According to HSE06, the yttrium scandium tungsten oxide YSc5WO12 (P1, no. 1) has a highest Γ-point phonon frequency of the simulation cell of 853.5 1/cm and an excess enthalpy over a mechanical mixture of R-3 Sc6WO12 and R-3 Y6WO12 of 7.222 meV per atom.
According to r2SCAN+D3(BJ), the hafnium tin sulfide HfSnS4 (P2/m, no. 10) has a highest Γ-point phonon frequency of the simulation cell of 341.1 1/cm.